First-principles data

the Σ25 (430)[001] symmetric tilt grain boundary in fcc Au was studied in r²SCAN (remark: may depend on the cell's size), where its minimum Au-Au internuclear distance equals 2.68 Å.